First-principles data

crystal  space group  case  theory  remark  result
Ga₂PBi  I4̄2d  (110) surface, 4.2 Å thick  DFT (PBEsol)  -  ionization energy 4.89 eV
GeSi5  C222  neutral H interstitial, 48-atom cell, Si-rich  MS-PBEl  doubtful: it includes the strain energy of another functional's geometry  energy of formation 1.75 eV
CuNiYLa  F4̄3m  -  HSE06 hybrid DFT  doubtful: it includes the strain energy of another functional's geometry  ΔH_f -0.22 eV atom⁻¹
ordered PbS₀.₁₂₅Se₀.₈₇₅  Pmmm  neutral Pb vacancy (site 4 of 4), simulation box of 32 atoms  LC-ωPBE  doubtful  calculated E_gap (HOMO-LUMO) 4.350 eV
InPtF₆  P1̄  -  DFT (PBEsol)  -  a 5.225 Å; lattice parameter b 5.241 Å; c 5.627 Å
Mg₂NF  I4₁/amd  (001) surface, 10.0 Å thick  r2SCAN meta-GGA  -  surface energy γ 0.99 J/m²
PdIrLaAs₂  P4/nmm  Zr substituting for La, substituted fraction x = 1/8  r²SCAN+SOC  doubtful: it includes the strain energy of another functional's geometry  substitution energy E_sub 2.48 eV
cesium plutonyl chloride (Cs₂PuO₂Cl₄)  C2/m  (001) surface, 5.9 Å thick  vdW-DF2  -  maximum site-projected spin moment 2.185 Bohr magnetons